First-principles data

formula	space group	system	functional	remark	result	expt.
InPd$_2$Pr	Fm$\bar{3}$m, #225	-	GGA-PBEsol	-	net magnetic moment μ 0.5 μ_B/atom	-
YBiO2Se	Cmcm	-1.2% biaxial strain in the (100) plane	r²SCAN	-	atomic volume 18 Å^3/atom	-
beta-indium monoselenide	P6$_3$/mmc, #194	initial symmetry P63/mmc	vdW-DF3-opt2	-	formation energy from the elements -0.5 eV/atom	InSe (rhombohedral, R3m): formation enthalpy = -118 kJ/mol (298 K)
MoZnH$_6$	R$\bar{3}$m, #166	-	RPA@r²SCAN	-	formation energy from the elements 0.5 eV/atom	-
CdSnO$_3$ (cadmium metastannate)	R$\bar{3}$, #148	R$\bar{3}$ configuration, 62% heteroatomic pairs	GGA-PBEsol	-	configurational energy relative to the ordered R$\bar{3}$ structure containing 25% unlike pairs 124.5 meV/atom	-
Cu$_8$Ag	C2/m, #12	-	LDA	doubtful: it includes the strain energy of another functional's geometry	formation energy from the elements 0.1 eV/atom	-
La2PtCuAl4	Amm2	-	HSEsol	-	computed band gap E$_g$ 0.0 eV	-
Ni$_5$Rh$_4$Ru	P3m1, #156	(0001) biaxial strain, ε = +1.5%	r²SCAN	-	atomic volume 13 Å^3/atom	-